Compound & Space group & Case & Theory & Remark & S²σ (paramagnetic, DMFT, T = 600 K) [μW/(cm K²)] \\
\hline
V₇Fe₁₇Ga₈ & I4mm & double counting: fixed, bands: pbesol, kelvin: 600 & PBEsol+DMFT at 600 K with a fixed double counting & sensitive to the assumed scattering & 0.9 \\